crystal; case; method; remark; result
elementary step SiH2OC(CF3)(CHC(CF3)(O))* → SiH2* + hfac* over Rh(100); hfac: hexafluoroacetylacetonate; RPBE//rev-vdW-DF2; "the saddle is mainly another motion than the bond's breaking; a reactant or product has no intact minimum; further bonds break past the saddle"; ETS − EIS, with the adsorbed reactant as initial state 0.03 eV
the reaction AlH(CH3)Cl* → Al(CH3)Cl* + H* on Al/Cu-terminated η2-CuAl(001) (axes b < c < a); -; optB88-vdW//rev-vdW-DF2; the same calculation in rev-vdW-DF2 missed its lab check; "ETS − EIS, with the adsorbed reactant as initial state 0.76 eV; transition-state level on the energy profile, with the gas-phase reactant as zero -1.34 eV"
surface reaction Ir(PF3)* ⟶ Ir* + PF3* over Si-terminated IrSi (011) (b < a < c) bearing 16.5 Si per nm² of precoverage; surface cell area 1.57 nm²; rev-vdW-DF2; "this method missed its lab check on clean surfaces' barriers; the surface itself rearranges; the layer rearranges into a higher form than its reference, and a lower one may exist; only an estimate, as no saddle converged"; ETS − EIS, with the adsorbed reactant as initial state 1.22 eV
elementary step Pt(cyclo[C(CH2)CHCHCHCH])(ads) → Pt(ads) + cyclo[C(CH2)CHCHCHCH](ads) on the Pt(111) surface; -; r2SCAN+rVV10//rev-vdW-DF2; "the same calculation in rev-vdW-DF2 missed its lab check; an adsorbate's ring lies on the surface, and has nearly left its metal"; ETS − EIS, with the adsorbed reactant as initial state 0.40 eV
surface reaction N2O* → N2* + O* over Ru(0001) at a chd coverage of 1.9 per nm²; 1.59 nm² cell, chd: 1,3-cyclohexadiene; optB88-vdW//rev-vdW-DF2; the same calculation in rev-vdW-DF2 missed its lab check on clean surfaces' barriers; "ETS − EIS, with the adsorbed reactant as initial state 0.11 eV; reverse activation energy relative to the separately adsorbed products 2.99 eV; transition-state level on the energy profile, with the gas-phase reactant as zero -1.42 eV"
N₂H₄* dissociation to NH₂NH* + H* on (CH₃)₃CN/Mo(110) with 2.9 (CH₃)₃CN species/nm²; 1.75 nm² cell; r2SCAN+rVV10//rev-vdW-DF2; the same calculation in rev-vdW-DF2 missed its lab check on clean surfaces' barriers; "ETS − EIS, with the adsorbed reactant as initial state 0.54 eV; reverse activation energy relative to the separately adsorbed products 2.18 eV"
surface step SiH3CH3* → CH3* + SiH3* on Si-terminated C54-TiSi2(111) with a preadsorbed CH3CH(CH3)O coverage of 4.4 nm⁻²; surface cell area 1.36 nm²; rev-vdW-DF2; "this method missed its lab check on clean surfaces' barriers; the surface itself rearranges; the layer rearranges into a lower form than its reference; an adsorbed state may be short-lived; the layer has a lower arrangement that the search missed; counts from the reactant's rearranged layer; the top may be too high, as its layer is in a higher form than the reactant's; the search may have missed a lower arrangement of the layer"; ETS − EIS, with the adsorbed reactant as initial state 1.93 eV
SiH3CH3(ads) → SiH2CH3(ads) + H(ads) on Si-terminated tetragonal WSi2(112), N(CH3)2-precovered at 4.0 nm⁻²; surface cell area 1.24 nm²; RPBE//rev-vdW-DF2; the reactant is unbound in this method, so this means little; ETS − EIS, with the adsorbed reactant as initial state 1.64 eV
dissociation of adsorbed AlCl3 into adsorbed AlCl2 and Cl on Ni(111); -; optB88-vdW//rev-vdW-DF2; "the same calculation in rev-vdW-DF2 missed its lab check; it probably has a faster way to split; DFT didn't follow the whole path"; "ETS − EIS, with the adsorbed reactant as initial state 0.03 eV; transition-state level on the energy profile, with the gas-phase reactant as zero -1.82 eV"
dissociation of adsorbed cyclo[C(CH3)(SiCl2)CHCHCHCH] into adsorbed cyclo[C(CH3)(SiCl)CHCHCHCH] and adsorbed Cl on the Si-terminated (210) surface of HfSi (cell axes ordered b < c < a); -; RPBE//rev-vdW-DF2; the top lies below the separated reactants or products; ETS − EIS, with the adsorbed reactant as initial state -0.22 eV
surface reaction SiClOCH3(a) → CH3O(a) + SiCl(a) on ZrSi2(021) terminated by Si (cell with c < a < b); -; optB88-vdW//rev-vdW-DF2; "the same calculation in rev-vdW-DF2 missed its lab check; the barrier may be too low, as DFT didn't follow the whole path"; ETS − EIS, with the adsorbed reactant as initial state 0.57 eV
reaction AlH(EtCp)* → AlH* + (EtCp)* on Al/Ru-terminated RuAl(110); -; RPBE//rev-vdW-DF2; an adsorbate's ring lies on the surface, and has nearly left its metal; ETS − EIS, with the adsorbed reactant as initial state 0.40 eV
fragmentation of adsorbed CHOH into CH and OH adspecies on Al-terminated Ni2Al3(10-11); -; rev-vdW-DF2; this method missed its lab check; ETS − EIS, with the adsorbed reactant as initial state 0.25 eV
surface reaction CH3CH(CH3)NH* → CH3CH(CH3)N* + H* over θ-CuAl2(101) (Al/Cu termination); -; rev-vdW-DF2; this method missed its lab check; ETS − EIS, with the adsorbed reactant as initial state 1.37 eV
reaction Ir(CH2CHCHCH2)(Cp)* → Ir(cyclo[CCHCHCHCH])(CH2CHCHCH2)* + H* on Ir(111) precovered with 7.4 O per nm²; surface cell area 1.61 nm²; r2SCAN+rVV10//rev-vdW-DF2; the same calculation in rev-vdW-DF2 missed its lab check on clean surfaces' barriers; "ETS − EIS, with the adsorbed reactant as initial state 0.48 eV; transition-state destabilization relative to the clean surface, both energies referenced to the gas (positive = less stable) -0.04 eV"
dissociation of Ni(PF3)4* into Ni(PF3)3* and PF3* on the Al/Ni-terminated NiAl(110) surface precovered with 21.9 Ni atoms per nm²; surface cell area 1.64 nm²; rev-vdW-DF2; "this method missed its lab check on clean surfaces' barriers; the program warned about an electronic state; only an estimate, as no saddle converged; further bonds break past the saddle"; "ETS − EIS, with the adsorbed reactant as initial state 0.36 eV; transition-state level on the energy profile, with the gas-phase reactant as zero -0.16 eV; transition-state destabilization relative to the clean surface, both energies referenced to the gas (positive = less stable) -1.00 eV"
reaction Zr(cyclo[CCHCHCHCH])(Cp)* → Zr(Cp)* + cyclo[CCHCHCHCH]* on Al-terminated D023-ZrAl3(110); -; r2SCAN+rVV10//rev-vdW-DF2; "the same calculation in rev-vdW-DF2 missed its lab check; an adsorbate's ring lies on the surface, and has nearly left its metal"; ETS − EIS, with the adsorbed reactant as initial state 1.01 eV
decomposition C2H5* → CH3* + CH2* on MoSi2(110) (tetragonal, Mo/Si-terminated); -; rev-vdW-DF2; this method missed its lab check; ETS − EIS, with the adsorbed reactant as initial state 1.43 eV
surface reaction Si3H8_ad → SiH3SiH2SiH2_ad + H_ad on Si-terminated NbSi2(10-12) in the presence of 16.3 coadsorbed F per nm²; surface cell area 1.53 nm²; RPBE//rev-vdW-DF2; "the surface itself rearranges; the layer rearranges into a lower form than its reference; it may split as it lands; the layer has a lower arrangement that the search missed; the barrier may be far too high, as the path may not begin at the reactant's lowest pose; counts from the reactant's rearranged layer; the top may be too high, as its layer is in a higher form than the reactant's; may include a further rebuilding of the surface; the reactant is unbound in this method, so this means little"; ETS − EIS, with the adsorbed reactant as initial state 2.59 eV
the reaction Si3H8* → SiH3SiH2SiH2* + H* on Si-terminated TaSi2(10-12) precovered with 3.9 N(CH3)2 per nm²; 1.53 nm² cell; RPBE//rev-vdW-DF2; "an adsorbed state may be short-lived; it may split as it lands; the surface itself rearranges; the layer rearranges into a higher form than its reference, and a lower one may exist; the reactant is unbound in this method, so this means little"; ETS − EIS, with the adsorbed reactant as initial state 1.93 eV
reaction Ta(NH3)(Cp)* → Ta(NH3)* + (Cp)* on N-terminated ε-TaN(10-11); -; RPBE//rev-vdW-DF2; "the barrier may be far too high, as the path may not begin at the reactant's lowest pose; DFT didn't follow the whole path"; ETS − EIS, with the adsorbed reactant as initial state 0.90 eV
the reaction SiH3Cl* → SiH2Cl* + H* on Si-terminated CoSi2(111) precovered with 9.9 Cl per nm²; 1.12 nm² cell; r2SCAN+rVV10//rev-vdW-DF2; "the same calculation in rev-vdW-DF2 missed its lab check on clean surfaces' barriers; the surface itself rearranges; the layer has a lower arrangement that the search missed; the layer rearranges into a higher form than its reference, and a lower one may exist; may include a further rebuilding of the surface; DFT didn't follow the whole path"; ETS − EIS, with the adsorbed reactant as initial state 2.06 eV
the reaction Hf(CH3O)(MeCp)2(CH3)(NH2)* → Hf(CH3O)(MeCp)2(CH3)(NH)* + H* on Hf/N-terminated HfN(100); -; r2SCAN+rVV10//rev-vdW-DF2; "the same calculation in rev-vdW-DF2 missed its lab check; DFT didn't follow the whole path"; ETS − EIS, with the adsorbed reactant as initial state 1.15 eV